First-principles data

According to r2SCAN, the rhombohedral Ti5Al2CN2(01-15) surface (space group R-3m) has a specific surface energy of 2.02 J/m2.

At the r2SCAN level, Ca5Ni17Ge8 (space group Amm2) shows a net magnetic moment μ of 0.00 μ_B/atom.

According to HSE06, monoclinic ordered Ga0.5Al0.5PO4 (space group C2) has a calculated minimum direct energy gap of 6.97 eV.

At the r2SCAN level, the (001) surface of Zr8O2N3 (space group C2/m) shows a specific surface energy of 1.81 J/m2.

According to an independent-particle absorption spectrum (r²SCAN, shifted to HSE06's gap), TiSn2O6 (space group P42/mnm) (gap: HSE06, wavelength: 589, thickness: 500) has a calculated absorption onset relative to the band gap of 0.89 eV, an index of refraction at 589 nm of 2.13 and a birefringence Δn at 589 nm of 0.123.

At the r²SCAN+rVV10 level, monoclinic strontium bismuth oxide SrBi2O4 (space group C2/m) shows a calculated VBM–CBM gap of 3.07 eV.

According to r2SCAN, rhombohedral Y4BSe3 (space group R-3m) (remark: the magnetic order is undecided) has a net magnetic moment μ of 0.05 μ_B/atom.

According to r2SCAN, rhombohedral Cu3VTeS3 (space group R3m) has a cell volume per atom of 20.8 Å³ per atom.

At the r²SCAN+rVV10 level, the (0001) surface of La6IrO12 (space group R-3) shows an electron affinity at the semilocal level of 4.26 eV and an ionisation energy I at the semilocal level of 5.41 eV.

At the HSE06 level, CuCrP2S6 (space group C2) shows a calculated VBM–CBM gap of 1.87 eV.

According to r²SCAN, against HSE06's band edges, Ga on P's site in β-CdP2 (space group P43212) has a donor ionization energy ΔED from the conduction band edge of 1.68 eV, an acceptor energy level EA measured from the top of the valence band of 1.21 eV and a distance of the deepest charge transition level from the closer band edge of 0.93 eV.

According to r2SCAN, tetragonal niobium chromium boride Nb2CrB2 (space group P4/mbm) has a D_calc of 7.54 g/cc, a ΔE vs. competing phases of 23 meV/atom, an atomisation energy per atom of 6.40 eV/atom and a density of states at the Fermi level of 0.27 per eV per atom.